At the r2SCAN+rVV10 level, the band of the torsion of OH bonded to Si (one mode per cell) at the reacting site after the step O-H* + SiMe3(OEt) → O-SiMe2(OEt)* + CH4 on alpha-cristobalite SiO₂ (101) surface carrying 4.9 × 10¹⁴ single silanols/cm² (1.6 nm² cell) (remark: not checked against measurements; the product may have lower forms; less sure, as it couples to atoms that were held) shows an IR band intensity per simulation cell (electric field along the surface normal) of 5.4 km/mol. At the RPBE//rev-vdW-DF2 level, the reaction Ir(C2H4)2(acac)* → Ir(CH3C(O)CC(CH3)O)(C2H4)2* + H* on Ir(111) precovered with 15.5 Zn per nm² (1.61 nm² cell, acac: acetylacetonate) (remark: the barrier may be far too high, as the path may not begin at the reactant's lowest pose; the reactant is unbound in this method, so this means little) shows a transition-state energy relative to the adsorbed reactant of 2.64 eV. According to DFT (PBEsol), randomly distributed Ir_Ti substitutional defects in titanium disilicide (TiSi₂) in Fddd (11.9 per 100 lattice sites, or 36% of the Ti sites) (remark: a cell changed shape, which a film might not allow) has a N(E_F) of 0.34 states/(eV atom). According to DFT (r2SCAN), Al-site Ag at the [1-10] symmetric tilt Σ3 (111) grain boundary in CsCl-type RhAl (most stable site, one solute atom per 0.61 nm²) has a r_min(Ag–Al) measured from the solute of 2.30 Å, a r_min(Ag–Rh) measured from the solute of 2.66 Å and a Voronoi polyhedral volume of the Ag solute atom of 15.0 Å³. According to PBEsol ΔSCF on r2SCAN+rVV10 geometries, a Cl atom (bonded to Si; accepting an H bond from O) of intact adsorbed SiH2Cl2 on hydroxylated anatase TiO₂(001) surface (4.7 terminal OH/nm²) (coverage 0.78 per nm²) (remark: its lab check passed, but had no case like this; the real surface's full reconstruction is left out; partly dissociated, with a bond stretched by over 18%) has a Cl 2p3/2 BE (vs. E_vac of the adsorbate-free surface, one-point calibration to experiment) of 205.29 eV. According to DFT (r2SCAN), an O vacancy with added 2 H near the interface of amorphous SiO2 on amorphous InGaZnO4 (model 2) (1.2 Å into the amorphous InGaZnO4 from interface 1) (remark: one site in one model; the defect moves or rebonds away from this site; an unsure charge correction; a lower structure may be missing; the passivant doesn't stay bonded at the defect; not checked against measurements) has an energy released on binding 2 free H atoms, for E_F = E_VBM of amorphous InGaZnO₄ of 8.42 eV, an energy required to remove 2 H as free atoms, with E_F at the mid-gap of amorphous InGaZnO₄ of 6.91 eV and a total binding energy with respect to 2 isolated H atoms (positive = stable), Fermi level at the a-InGaZnO₄ conduction band edge of 5.40 eV. According to hybrid DFT (HSE06), interstitial O near the interface of SiO₂ on Si₀.₅Ge₀.₅(001) strained to Si (3.7 Å into the amorphous SiO2 from interface 2, bonded to 1 O + 1 Si at charge 0, bonded to 2 Si at charge -2) (remark: one site in one model; not converged with the cell's size; its depth differs with its charge; this method missed its lab check) has a Hubbard U of the defect level, U_eff, with q = -1 as the middle charge state of -0.01 eV. At the transition-state theory on PBEsol with r2SCAN+rVV10's prefactor level, one adsorbed Fe atom on an Au(100) substrate (remark: the same calculation in r2SCAN+rVV10 missed its lab check on barriers; the prefactor is assumed, and may be tenfold off) shows a Γ_ex per path for adatom exchange with a surface atom at 25 °C of 7.4e+07 s⁻¹, a Γ_ex per path for adatom exchange with a surface atom at 100 °C of 7.1e+08 s⁻¹, a Γ_ex per path for adatom exchange with a surface atom at 250 °C of 9.4e+09 s⁻¹ and a Γ_ex per path for adatom exchange with a surface atom at 400 °C of 4e+10 s⁻¹. According to DFT (r2SCAN), the fluorine-carbon pair (F(C)–C(Si)) in 4H-silicon carbide in P6₃mc (on the hexagonal site of Si and the quasi-cubic site of C, net spin 0 μB at charge +3 and 1 μB at charge +2, in a metastable form at charge +3) (remark: such values missed their lab check) has an emission linewidth at 0 K for electron capture by the +3 charge state of 0.38 eV. According to DD-PBE0 on HSE06 geometries, the tellurium-tellurium pair (Te(Si)–Te(Si)) in c-silicon (charge +1, spin 1/2, about C3v symmetry, nucleus: Si with 4 Si at 2.35 to 2.36 Å, 4.49 Å from the atom with the most spin, mean of 3 alike) (remark: probably depends on the cell's size) has a spin-up minus spin-down electron count in the atom's Voronoi cell of 0.004 electrons. According to DFT (PBEsol), an ordered alloy formed by replacing 1 out of every 8 In atoms with Ge in indium(III) phosphide (InP) in F-43m (neutral In7GeP8 cell of symmetry F-43m, in shear on (111) along [11-2], other stresses relaxed) has a τ_true(γ = 21%) of 2.59 GPa, a τ_true(γ = 24.5%) of 2.83 GPa, a τ_true(γ = 28%) of 3.01 GPa, a τ_true(γ = 31.5%) of 3.10 GPa, a τ_true(γ = 35%) of 3.09 GPa and a τ_true(γ = 38.5%) of 2.85 GPa. At the rev-vdW-DF2 level, adsorbed CoCl on Si-terminated CoSi₂(111) carrying 10.8 pre-adsorbed H per nm² (1.12 nm² cell) (remark: this method missed its lab check on clean surfaces) shows a formation energy referenced to solid Co and gas-phase HCl and H₂ of -1.15 eV and an adsorption energy difference from the bare surface (positive if weaker) of 0.02 eV. At the LDA on r2SCAN+rVV10 geometries level, an unsupported w-AlN(0001) film (P6_3mc, 6 cation layers) (2×2 cell, with 1 × (Cl⁻ added on the positive face and H⁺ added on the negative face) per 33 Å² cell, faces named by its polarization as cut) (remark: not checked against measurements; the film left that phase as it relaxed, and what it became depends on the search; sensitive to the arrangement of H) shows an electron potential energy in vacuum outside the positive polar surface minus that outside the negative one of 3.80 eV. According to DFT (r2SCAN), the yttrium-carbon pair (Y(Hf)–C(O)) in ordered Hf₀.₅Zr₀.₅O₂ in Pc (an ordered alloy, in its lowest form at each charge) (remark: not checked against measurements) has a lowest principal value of the force dipole tensor at defect charge q = -1, Fermi level at the top of the valence band (positive when it dilates the crystal) of 7.4 eV, an intermediate principal value of the elastic dipole tensor (positive = expansive) for charge state -1, Fermi level at the VBM of 11.8 eV and an elastic dipole tensor, max. principal value (q = -1, E_F at VBM, > 0 for expansion) of 24.0 eV. According to r2SCAN molecular dynamics, one impact of a neutral 35 eV Ar atom on Cl-covered GaN(0001), θ = 0.75 per top Ga atom (incident along the normal, aimed at a point 0.1 Å from the middle of the widest gap between the top atoms, on a line that passes 0.89 Å from Ga 0.1 Å below the top and 0.96 Å from N 0.7 Å below the top, slab at 0 K, depths below the host's highest atom, negative above it) (remark: one trajectory, not a mean) has an E_kin of the slab at 512.9 fs of 8.30 eV. According to CCSD(T)//ωB97X-D3(BJ), the gas-phase dissociative ionization e⁻ + ZnCl2(NCMe) → ZnCl2⁺ + MeCN + 2 e⁻ (NCMe: acetonitrile) (remark: not checked against measurements) has a 0 K thermochemical limit for the reaction of 12.41 eV. According to hybrid DFT (HSE06), an O vacancy with 2 Al in place of 2 Hf beside it near the interface of monoclinic HfO2(001) on amorphous SiO2 (0.2 Å into the monoclinic HfO2 from interface 1) (remark: one site in one model; the defect moves or rebonds away from this site; a nearby site is lower; a lower state of another sort isn't counted; a hybrid's energy for a metal is a doubtful reference; not checked against measurements) has a passivation reaction energy (negative if exothermic) exchanging atoms with fcc Al and hcp Hf (Fermi level at mid-gap of monoclinic HfO2) of 6.15 eV. At the DD-r2SCAN level, interstitial Fe in monoclinic HfO2 in P21/c (in its lowest form at each charge) (remark: not checked against measurements) shows an E(2+/1+) - E_VBM of 4.08 eV, a linear pressure coefficient of ε(+2/+1) − E_VBM of 4 meV/GPa and a pressure derivative of the (+2/+1) level depth below the conduction-band minimum of 4 meV/GPa. At the rev-vdW-DF2 level, the AbbA BccB-stacked GaSe-type Ga₂SeTe bilayer, upper layer Te-Ga-Ga-Se and lower layer Se-Ga-Ga-Te from the bottom (sites lettered from the bottom, anions in capitals) (remark: not checked against measurements; sensitive to the choice of valence shells) shows an interlayer distance between facing atomic planes of 3.464 Å. According to hybrid DFT (HSE06), P on Se's site in MgZn7Se8 in F-43m (an ordered alloy, on the 16e site with 3 Zn + 1 Mg neighbours at a mean 2.47 Å) has a minimum P–Zn interatomic distance in charge state +1 of 2.34 Å, an off-center displacement of P (charge state +1) of 0.83 Å, a minimum P–Zn interatomic distance in charge state 0 of 2.33 Å and an off-center displacement of P (charge state 0) of 0.16 Å. At the r2SCAN+rVV10 with HSE06 band edges + a polaron self-interaction correction level, Pd on In's site in In3AlAs4 in P-43m (an ordered alloy, with the pure elements as reservoirs) (remark: not checked against measurements) shows a midgap formation energy of 1.93 eV and a defect charge state q (E_F at midgap) of 0.00 e. According to r2SCAN+rVV10, the ligand transfer O* + SOBr2 → O-SOBr* + Br*, which hands Br to a top Mo atom (originally bonded to 6 O) on α-MoO₃ (010), clean surface (1.29 nm² cell) (remark: the slab may be too thin) has a Br-Mo distance of the newly formed bond in the product of 2.44 Å and a S-O distance of the newly formed bond in the product of 1.64 Å. At the DFT (r2SCAN) level, a carbon substitutional on oxygen in tetragonal BTO in P4mm (on the 2c site with 2 Ti neighbours at a mean 1.99 Å) (remark: the perfect host is probably unstable at 0 K) shows a Bader charge on C for defect charge state q = +6 of 2.26 e. According to DFT (r2SCAN), an O atom (bonded to 2 In and 1 Zn at 1.95 to 2.13 Å) in amorphous In-Ga-Zn oxide (In:Ga:Zn = 2:1:2) (defect-free, quenched sample 7) (remark: such values missed their lab check; a learned potential made the glass) has a ¹⁷O QCC (C_Q) of 3.40 MHz and a η_Q of 0.74.